formula, symmetry, case, functional, result
Si2GeC3, Cm, -, hybrid DFT (HSE06), calculated Eg^dir 2.568 eV
TaNb2Mo2W6 intermetallic, "Cm, monoclinic", (100) plane strained biaxially by -1%, hybrid DFT (HSE06), mean atomic volume 16.0 Å^3/atom
PtZr3S6Se2, "R-3m, rhombohedral", -0.8% uniaxial strain parallel to [0001], GFN1-xTB (tight binding), mean atomic volume 22.5 Å^3/atom
In4Al3NP6, "R3m, rhombohedral", -, hybrid DFT (HSE06), calculated band-gap energy 0.30 eV